First-principles data

RbTaO3 in Amm2, on the lattice of KTaO3 | PBE | mean distance from the Rb site to its 12 nearest neighbours 2.851 Å